According to r2SCAN, TiCs2O2S (No. 63) has an average partial charge on cesium by Bader partitioning of 0.81 e, an average partial charge on titanium by Bader partitioning of 2.15 e, an average partial charge on oxygen by Bader partitioning of -1.26 e and an average partial charge on sulfur by Bader partitioning of -1.26 e.
According to r²SCAN+U, K2CdNp3O12 (P-1) has an average partial charge on potassium by Bader partitioning of 0.92 e, an average partial charge on cadmium by Bader partitioning of 1.43 e, an average partial charge on neptunium by Bader partitioning of 2.93 e and an average partial charge on oxygen by Bader partitioning of -1.01 e.